First-principles data

Formula; Symmetry; Theory; Remark; Result
niobium tantalum carbide (NbTa2C2); R-3m; PBEsol; -; "second-order elastic constant C33 508.1 GPa; second-order elastic constant C44 161.2 GPa; direction-averaged ωp 5.096 eV; Drude plasma frequency for light polarized in the basal plane 4.493 eV; unscreened plasma frequency along c 6.126 eV; ρ × λ (directional average) 12.85 10⁻¹⁶ Ω m²"
AlIr2Sn2 intermetallic; P-3m1; PBEsol; -; "second-order elastic constant C33 238.7 GPa; second-order elastic constant C44 68.89 GPa; direction-averaged ωp 4.288 eV; Drude plasma frequency for light polarized in the basal plane 4.725 eV; unscreened plasma frequency along c 3.241 eV; ρ × λ (directional average) 20.25 10⁻¹⁶ Ω m²"
Cd2AsI; I-42d; HISS; -; "second-order elastic constant C33 48.90 GPa; second-order elastic constant C44 15.43 GPa; polycrystalline Poisson's ratio ν (Hill average) 0.344; polycrystalline P-wave velocity 3.032 km/s; speed of sound (shear waves, polycrystal) 1.480 km/s; elastic Debye temperature θD 153.2 K"
CaIn2P2; R-3m; PBEsol; -; "second-order elastic constant C33 107.1 GPa; second-order elastic constant C44 32.75 GPa; polycrystalline Poisson's ratio ν (Hill average) 0.243; polycrystalline P-wave velocity 4.872 km/s; speed of sound (shear waves, polycrystal) 2.840 km/s; elastic Debye temperature θD 324.0 K"
Ta4Si2CN; P-3m1; PBEsol; -; "second-order elastic constant C33 359.1 GPa; second-order elastic constant C44 202.5 GPa; polycrystalline Poisson's ratio ν (Hill average) 0.313; polycrystalline P-wave velocity 5.513 km/s; speed of sound (shear waves, polycrystal) 2.877 km/s; elastic Debye temperature θD 403.3 K"
CoAg3Zn4; P4/mmm; PBEsol; -; "second-order elastic constant C33 140.1 GPa; second-order elastic constant C44 69.05 GPa; polycrystalline Poisson's ratio ν (Hill average) 0.341; polycrystalline P-wave velocity 4.435 km/s; speed of sound (shear waves, polycrystal) 2.177 km/s; elastic Debye temperature θD 300.7 K"
Mg2Zr2Au2AgZn; P-4m2; PBEsol; -; "second-order elastic constant C33 141.2 GPa; second-order elastic constant C44 69.17 GPa; polycrystalline Poisson's ratio ν (Hill average) 0.334; polycrystalline P-wave velocity 4.330 km/s; speed of sound (shear waves, polycrystal) 2.162 km/s; elastic Debye temperature θD 275.4 K"
Ga4CO4; I-4; PBEsol; -; "second-order elastic constant C33 151.0 GPa; second-order elastic constant C44 81.29 GPa; polycrystalline Poisson's ratio ν (Hill average) 0.293; polycrystalline P-wave velocity 5.860 km/s; speed of sound (shear waves, polycrystal) 3.172 km/s; elastic Debye temperature θD 448.6 K"
Zr4MoAl3 intermetallic; I4/mmm; PBEsol; doubtful: it relaxed to a cell whose proportions differ from the given one's by over 8%; "second-order elastic constant C33 136.9 GPa; second-order elastic constant C44 92.39 GPa; polycrystalline Poisson's ratio ν (Hill average) 0.338; polycrystalline P-wave velocity 5.477 km/s; speed of sound (shear waves, polycrystal) 2.709 km/s; elastic Debye temperature θD 341.6 K"
SnInAsSe; P3m1; rev-vdW-DF2; -; "second-order elastic constant C33 31.02 GPa; second-order elastic constant C44 17.89 GPa; polycrystalline Poisson's ratio ν (Hill average) 0.253"
calcium nickel zinc silicide (CaNiZnSi2); I-4m2; HSE12s; -; "second-order elastic constant C33 194.7 GPa; second-order elastic constant C44 65.16 GPa; polycrystalline Poisson's ratio ν (Hill average) 0.246; polycrystalline P-wave velocity 6.226 km/s; speed of sound (shear waves, polycrystal) 3.613 km/s; elastic Debye temperature θD 470.6 K"
Pt2Al3 intermetallic; P-3m1; r2SCAN; -; "second-order elastic constant C33 320.1 GPa; second-order elastic constant C44 90.69 GPa; polycrystalline Poisson's ratio ν (Hill average) 0.283; polycrystalline P-wave velocity 5.396 km/s; speed of sound (shear waves, polycrystal) 2.968 km/s; elastic Debye temperature θD 391.6 K"
ordered Hf0.5Zr1.5PtN; P3m1; PBEsol; -; "second-order elastic constant C33 337.0 GPa; second-order elastic constant C44 82.93 GPa; polycrystalline Poisson's ratio ν (Hill average) 0.365; polycrystalline P-wave velocity 4.842 km/s; speed of sound (shear waves, polycrystal) 2.232 km/s; elastic Debye temperature θD 301.6 K"
cobalt gallium germanide (Co2GaGe2); P-3m1; HSE06; -; "second-order elastic constant C33 394.7 GPa; second-order elastic constant C44 56.14 GPa; polycrystalline Poisson's ratio ν (Hill average) 0.328; polycrystalline P-wave velocity 5.369 km/s; speed of sound (shear waves, polycrystal) 2.720 km/s; elastic Debye temperature θD 383.1 K"
magnesium aluminum zirconium oxide (MgAl2ZrO6); P-3m1; PBEsol; -; "second-order elastic constant C33 279.8 GPa; second-order elastic constant C44 97.12 GPa; polycrystalline Poisson's ratio ν (Hill average) 0.308; polycrystalline P-wave velocity 8.307 km/s; speed of sound (shear waves, polycrystal) 4.375 km/s; elastic Debye temperature θD 663.9 K"
La2RhAuC; P4/mmm; PBEsol; -; "second-order elastic constant C33 327.7 GPa; second-order elastic constant C44 21.73 GPa; direction-averaged ωp 4.275 eV; Drude plasma frequency for light polarized in the basal plane 4.123 eV; unscreened plasma frequency along c 4.564 eV; ρ × λ (directional average) 15.61 10⁻¹⁶ Ω m²"
Ta5W4 intermetallic; P-3m1; PBEsol; -; "second-order elastic constant C33 379.8 GPa; second-order elastic constant C44 77.18 GPa; polycrystalline Poisson's ratio ν (Hill average) 0.361; polycrystalline P-wave velocity 4.427 km/s; speed of sound (shear waves, polycrystal) 2.064 km/s; elastic Debye temperature θD 271.1 K"
Pt4Rh6LiAu intermetallic; I4/mmm; PBEsol; -; "second-order elastic constant C33 313.1 GPa; second-order elastic constant C44 138.4 GPa; polycrystalline Poisson's ratio ν (Hill average) 0.300; polycrystalline P-wave velocity 4.939 km/s; speed of sound (shear waves, polycrystal) 2.640 km/s; elastic Debye temperature θD 362.8 K"
osmium silicide (OsSi2); P4/mmm; LDA; -; "second-order elastic constant C33 468.7 GPa; second-order elastic constant C44 66.29 GPa; polycrystalline Poisson's ratio ν (Hill average) 0.290; polycrystalline P-wave velocity 6.051 km/s; speed of sound (shear waves, polycrystal) 3.290 km/s; elastic Debye temperature θD 448.5 K"
LaPbSbO6; P312; PBEsol; -; "second-order elastic constant C33 138.8 GPa; second-order elastic constant C44 55.81 GPa; polycrystalline Poisson's ratio ν (Hill average) 0.330; polycrystalline P-wave velocity 5.199 km/s; speed of sound (shear waves, polycrystal) 2.622 km/s; elastic Debye temperature θD 356.3 K"
niobium palladium silicide (NbPdSi); P63/mmc; HSE06; -; "second-order elastic constant C33 278.6 GPa; second-order elastic constant C44 67.13 GPa; polycrystalline Poisson's ratio ν (Hill average) 0.346; polycrystalline P-wave velocity 6.017 km/s; speed of sound (shear waves, polycrystal) 2.920 km/s; elastic Debye temperature θD 395.5 K"
lithium gallium sulfide (LiGaS2); I-42d; PBEsol; -; "second-order elastic constant C33 64.49 GPa; second-order elastic constant C44 33.81 GPa; polycrystalline Poisson's ratio ν (Hill average) 0.301; polycrystalline P-wave velocity 5.055 km/s; speed of sound (shear waves, polycrystal) 2.699 km/s; elastic Debye temperature θD 332.3 K"
Mg2RuIn3; R-3m; PBEsol; -; "second-order elastic constant C33 176.6 GPa; second-order elastic constant C44 54.22 GPa; highest phonon frequency at q = 0 for the cell used in the calculation 267.9 1/cm; polycrystalline Poisson's ratio ν (Hill average) 0.300; polycrystalline P-wave velocity 4.421 km/s; speed of sound (shear waves, polycrystal) 2.363 km/s"
ordered Rb0.5K2.5P; P3m1; PBEsol; -; "second-order elastic constant C33 33.08 GPa; second-order elastic constant C44 5.42 GPa; polycrystalline Poisson's ratio ν (Hill average) 0.307; polycrystalline P-wave velocity 3.427 km/s; speed of sound (shear waves, polycrystal) 1.809 km/s; elastic Debye temperature θD 184.1 K"
Zr4InO2Se; P-6m2; PBEsol; -; "second-order elastic constant C33 223.6 GPa; second-order elastic constant C44 76.40 GPa; polycrystalline Poisson's ratio ν (Hill average) 0.322; polycrystalline P-wave velocity 5.312 km/s; speed of sound (shear waves, polycrystal) 2.721 km/s; elastic Debye temperature θD 357.6 K"
ZrTiCu2Si4; P4mm; PBEsol; -; "second-order elastic constant C33 206.9 GPa; second-order elastic constant C44 120.6 GPa; polycrystalline Poisson's ratio ν (Hill average) 0.228; polycrystalline P-wave velocity 7.018 km/s; speed of sound (shear waves, polycrystal) 4.166 km/s; elastic Debye temperature θD 566.7 K"
strontium bismuth tantalum oxide (Sr2BiTaO6); R-3; PBEsol; -; "second-order elastic constant C33 180.9 GPa; second-order elastic constant C44 29.07 GPa; highest phonon frequency at q = 0 for the cell used in the calculation 753.1 1/cm; polycrystalline Poisson's ratio ν (Hill average) 0.364; polycrystalline P-wave velocity 4.947 km/s; speed of sound (shear waves, polycrystal) 2.290 km/s"
ordered In0.4Al0.6As0.4Sb0.6; R3m; PBEsol; -; "second-order elastic constant C33 103.0 GPa; second-order elastic constant C44 24.57 GPa; polycrystalline Poisson's ratio ν (Hill average) 0.280; empirical Vickers hardness estimate 4.235 GPa; polycrystalline P-wave velocity 4.386 km/s; speed of sound (shear waves, polycrystal) 2.425 km/s"
titanium tungsten germanide (TiWGe); P-62m; PBEsol; -; "second-order elastic constant C33 263.6 GPa; second-order elastic constant C44 84.67 GPa; polycrystalline Poisson's ratio ν (Hill average) 0.337; polycrystalline P-wave velocity 5.202 km/s; speed of sound (shear waves, polycrystal) 2.582 km/s; elastic Debye temperature θD 346.6 K"
HfZrCGe; P-6m2; PBEsol; -; "second-order elastic constant C33 276.6 GPa; second-order elastic constant C44 113.6 GPa; polycrystalline Poisson's ratio ν (Hill average) 0.246; polycrystalline P-wave velocity 5.599 km/s; speed of sound (shear waves, polycrystal) 3.251 km/s; elastic Debye temperature θD 427.9 K"
Na2Mg2PBi; P4mm; PBEsol; -; "second-order elastic constant C33 58.15 GPa; second-order elastic constant C44 13.81 GPa; polycrystalline Poisson's ratio ν (Hill average) 0.261; polycrystalline P-wave velocity 3.851 km/s; speed of sound (shear waves, polycrystal) 2.191 km/s; elastic Debye temperature θD 248.9 K"
barium magnesium silver silicide (BaMg2AgSi); I4mm; PBEsol; -; "second-order elastic constant C33 73.74 GPa; second-order elastic constant C44 30.68 GPa; direction-averaged ωp 4.008 eV; Drude plasma frequency for light polarized in the basal plane 3.727 eV; unscreened plasma frequency along c 4.518 eV; ρ × λ (directional average) 18.63 10⁻¹⁶ Ω m²"